Computed values

Crystal	Space group	Case	Theory	N(E) within ~0.2 eV of E<sub>F</sub> [states/eV per atom]
monoclinic TaW<sub>4</sub>S<sub>8</sub>Se<sub>2</sub>	Cm	sheet, 1 layer thick	r2SCAN+D3(BJ)	0.220
rhombohedral HfV<sub>3</sub>C<sub>4</sub>(11-20)	R-3m	film thickness 6.0 Å	r2SCAN+SOC	0.503
tetragonal BaLaAu<sub>4</sub>	I-4m2	-	r²SCAN	0.518
Rh2ZnB	Cmcm	-	optPBE-vdW	0.351